Simulation summary

## Na$_3$IBr$_6$ (No. 14)
r2SCAN+rVV10 results
calculated bandgap: 1.9 eV

## γ-LiV$_2$O$_5$
HSE06 results
calculated bandgap: 2.2 eV

## AcAg$_5$S$_4$ (No. 2)
r2SCAN results
calculated bandgap: 1.1 eV

## C14H14Cu2I2N4 (P-1)
HSE06 results
calculated bandgap: 2.3 eV